Calculated properties

Crystal; Symmetry; Case; Theory; Remark; Top optical phonon [cm-1]
monoclinic ZrTiO₄Br₄; C2; -; r²SCAN+D3(BJ); without LO-TO splitting; 955
K2SnCl2I4; C2/m; -; PET-OMat-S+D3(BJ) (machine-learned potential); without LO-TO splitting; 256
rhombohedral MgPb₃S₂Se₂; R3m; -; DFT-PBEsol; without LO-TO splitting; 258
RhP; P63/mmc; -; DFT-HSE06; without LO-TO splitting; 344
rhombohedral Ti₂Si₃C₅; R3m; -; DFT-r2SCAN; without LO-TO splitting; 858
beta-cobalt monoaluminide; -; (111) in-plane biaxial strain of +2%; DFT-r2SCAN; without LO-TO splitting; 356
rhombohedral Pd₃Si₂; R3̄m; (0001) in-plane biaxial strain of +1.2%; MACE-MPA-0 (machine-learned potential); without LO-TO splitting; 318
tetragonal Ti₃Au; P4/mmm; -; HSE12s; without LO-TO splitting; 269